Crystal	Space group	System	Functional	Remark	Result
bare Cu(100) versus amorphous Si₃N₄ with 4.3 NH₂ and 4.3 NH per nm²	-	initial uptake of MoF6 with no inhibitor, precursor at 10 Pa	transition-state theory on rev-vdW-DF2//r²SCAN+rVV10 (no better than guessing on published processes)	this method missed its lab check on sticking probabilities; first steps on ideal surfaces, not a film's selectivity; one patch of a glass that a learned potential made; the limits are for a further step that takes 1 s or no time; the slab has a lower form; this approach missed its lab check on selectivity; uptake on Cu(100) may be too high	lower limit of log10 r_uptake(Cu(100)) − log10 r_uptake(Si₃N₄) at 250 °C -10.1; lower limit of log10 r_uptake(Cu(100)) − log10 r_uptake(Si₃N₄) at 400 °C -10.0; lower limit of log10 r_uptake(Cu(100)) − log10 r_uptake(Si₃N₄) at 550 °C -9.9; maximum log10 ratio of uptake rates, Cu(100) over Si₃N₄, at 250 °C (upper bound) -2.0; maximum log10 ratio of uptake rates, Cu(100) over Si₃N₄, at 400 °C (upper bound) -1.1; maximum log10 ratio of uptake rates, Cu(100) over Si₃N₄, at 550 °C (upper bound) -0.6
Si–O bond scission in Si(OSiH₃)₂(CH₃)–OSiH₃ (low-k SiCOH cluster model) by H₃PO₄ together with H₃O⁺ in water	-	3 further explicit waters, etchant at 1 mol/L, its parts already together, direct path with no adduct	B3LYP-D4/C-PCM	this method missed its lab check	Gibbs free energy at 25 °C of the upper point relative to the lower point (points taken from the ωB97M-V barrier) 77.6 kJ mol⁻¹
rutile TiO2 with 2 Gd for Ti and 1 O vacancy in 12 formula units	-	lowest arrangement found, stress-free, space group P1, the ideal rutile cell's axes a ≤ b, single domain at 0 K and fixed strain	DFT-LDA	the same calculation in r2SCAN+rVV10 missed its lab check; the rutile cell is partly reconstructed; the rutile cell can't hold a distortion that may lower it; seems to include a switch that may be irreversible; the cell is polar, so this may be a frozen ferroelectric's response; undoped rutile TiO2 comes out much too soft	c-axis large-signal dielectric constant κ for a ±1 MV/cm field swing 123; P(1 MV/cm) − P(0) along c in the stiffer sense 6.76 μC/cm2; capacitive energy density on charging to 1 MV/cm along +c or −c, whichever is dielectrically stiffer 3.06 J/cm³; induced polarization at 1 MV/cm in the softer direction along the c axis 14.80 μC/cm2; stored energy density at 1 MV/cm along c (softer field polarity) 6.31 J/cm³
gas-phase dissociation Mo(dmae)⁺ → Mo + dmae⁺ (rearranged)	-	dmae: 2-dimethylaminoethoxo	ωB97M-V//ωB97X-D3(BJ)	not checked against measurements	ΔE of dissociation at 0 K 2.85 eV
ionizing collision of an electron with a free BCl(OH)₂ molecule producing B(OH)₂ + Cl⁺ + 2e	-	-	r²SCAN-D4//ωB97X-D3(BJ)	not checked against measurements	thermochemical threshold at 0 K 18.13 eV
2×2 adatom structure of clean Si(111)	-	reaction B2H6(g) → BH3* + BH3(g) (dissociative adsorption; one BH3 stays on the Si rest atom) at an adatom and the nearest rest atom (bare Si and bare Si), 1.54 nm² cell	r²SCAN+rVV10	not checked against measurements	E_ads before reaction (negative = bound) -0.29 eV; reaction energy after desorption of the gaseous product, relative to the separated reactants 0.55 eV
4H-silicon carbide	P6₃mc, #186	(O_C–Fᵢ) defect complex, 4H polytype, charge 0, spin 1/2, on the quasi-cubic site of C, about Cs symmetry, nucleus: Si with 3 C at 1.84 to 1.85 Å and 1 F at 1.98 Å, with the most spin	r²SCAN on HSE06 geometries	the isotropic part lacks core polarization	²⁹Si isotropic hyperfine coupling constant -108 MHz; ²⁹Si dipolar hyperfine coupling T (A∥ = a_iso + 2T) -43.7 MHz
zinc-blende Si₀.₅Ge₀.₅	-	Geᵢ, an ordered alloy, charge +1, spin 1/2, about Cs symmetry, nucleus: Si with 4 Ge at 2.40 to 2.41 Å, 4.58 Å from the atom with the most spin, mean of 2 alike	HSE06 hybrid DFT	this charge is never the stable one	site spin magnetisation (Voronoi-cell integration) 0.027 electrons; s-orbital spin population in the atom's PAW sphere 0.006 electrons; p-orbital spin population in the atom's PAW sphere 0.008 electrons